DFT results

crystal	symmetry	case	functional	remark	result
Au2 Ni1 Pd3	P4/mmm, no. 123	spins alternating (001) planes	DFT-r2SCAN	-	density of states within about 0.4 eV of the Fermi energy 0.690 states/eV per atom; maximum local spin moment 1.106 μ_B
C1 N5 Zr6	C2/m, no. 12	-2% uniaxial strain along [010]	vdW-DF2	-	density of states within about 0.4 eV of the Fermi energy 0.314 states/eV per atom; E_strained − E_unstrained 5.528 meV per atom; uniaxial stress (+ tensile, − compressive) -6.823 GPa
Ge3 Sc5	P6_3/mcm, no. 193	+0.8% uniaxial strain along [1-100]	DFT-r2SCAN	-	density of states within about 0.4 eV of the Fermi energy 0.584 states/eV per atom; E_strained − E_unstrained 0.771 meV per atom; uniaxial stress (+ tensile, − compressive) 1.516 GPa
ordered Hf0.25Zr0.75P	P-6m2, no. 187	-	DFT-PBEsol	-	density of states within about 0.4 eV of the Fermi energy 0.290 states/eV per atom; ΔE relative to the P3m1 configuration 0.011 meV per atom
MgCu7S5Se3	P3m1	+1.5% biaxial strain in the (0001) plane	SOGGA	-	density of states within about 0.4 eV of the Fermi energy 0.741 states/eV per atom; E_strained − E_unstrained 2.140 meV per atom; mean biaxial stress (tension positive) 1.369 GPa
Cu2 Mg1 S2 Se1 Si1 Te1	Cm, no. 8	Cm order with 50% unlike pairs	DFT-PBEsol	-	density of states within about 0.4 eV of the Fermi energy 0.187 states/eV per atom; total energy with respect to the Cm configuration with 67% unlike-atom pairs 97.59 meV per atom
Te1 V3	I-42m, no. 121	-	TM	-	density of states within about 0.4 eV of the Fermi energy 1.016 states/eV per atom
Ge5 Ni4 V2	Ibam, no. 72	+2% uniaxial strain along [100]	DFT-HSE06	-	density of states within about 0.4 eV of the Fermi energy 0.423 states/eV per atom
Fe7 Pd9	I4/mmm, no. 139	-	DFT-PBEsol	not the ground state	density of states within about 0.4 eV of the Fermi energy 1.504 states/eV per atom; degree of spin polarisation around EF -13.00 %; maximum local spin moment 2.969 μ_B
As1 Ga6 N2 P3	P3m1, no. 156	-	DFT-PBEsol	-	density of states within about 0.4 eV of the Fermi energy 0.066 states/eV per atom; polycrystalline shear modulus in the Voigt-Reuss-Hill approximation 48.97 GPa; Hill-averaged Young's modulus 125.3 GPa; elastic stiffness c11 155.1 GPa; elastic stiffness c12 67.95 GPa; elastic stiffness c13 49.62 GPa
Mo1 Nb1 S8 Sn2	C2/m, no. 12	-	DFT-r2SCAN	-	density of states within about 0.4 eV of the Fermi energy 0.427 states/eV per atom
ordered Ge0.5Si4.5C	P3m1, no. 156	on the lattice of SnSi9C2	r²SCAN+rVV10	-	density of states within about 0.4 eV of the Fermi energy 0.107 states/eV per atom
Ag3 Br1 Cl2 Te6	P1, no. 1	at 1.5 GPa	DFT-PBEsol	doubtful: the average over energy may be far from the value at the Fermi level itself, and can even change the other way	density of states within about 0.4 eV of the Fermi energy 0.253 states/eV per atom
Cu1 Ir4 Ni3	Pmm2, no. 25	-	TM	-	density of states within about 0.4 eV of the Fermi energy 1.277 states/eV per atom
Al8 Ta2 W1	C2/m, no. 12	-	OFR2	-	density of states within about 0.4 eV of the Fermi energy 0.387 states/eV per atom
Ru6Ga5P	Immm	-	DFT-PBEsol	-	density of states within about 0.4 eV of the Fermi energy 0.661 states/eV per atom; polycrystalline shear modulus in the Voigt-Reuss-Hill approximation 88.98 GPa; Hill-averaged Young's modulus 236.7 GPa; ν (Hill average) 0.330; polycrystalline longitudinal sound velocity 5.809 km s⁻¹; transverse elastic wave velocity in the polycrystal 2.927 km s⁻¹